{"formula": "intermediate, In-As cleavage in In(OH)2(H2O)-AsH2 by H2O (aq), cluster model of InAs", "case": "4 further explicit waters, in pure water, hydrolysis; at this point: with the bond whole and no new group other than water on the metal", "xc": "ωB97M-V/SMD//B3LYP-D4", "Wiberg bond order between the central In and the leaving As": 0.47, "central In atomic charge (IAO) [e]": 1.47, "partial charge on the leaving arsenic from intrinsic atomic orbital analysis [e]": 0.29}
{"formula": "third transition state (TS3) in the mechanism by which H2SO4 breaks the In–As bond of In(OH)2(H2O)-AsH2 (a cluster representing InAs) in water", "case": "3 further explicit waters, etchant at 1 mol/L, its parts already together, a path on which the metal first binds the new group; at this point: In-As breaks", "xc": "ωB97M-V/SMD//B3LYP-D4", "Wiberg bond order between the central In and the leaving As": 0.24, "central In atomic charge (IAO) [e]": 1.50, "partial charge on the leaving arsenic from intrinsic atomic orbital analysis [e]": 0.20}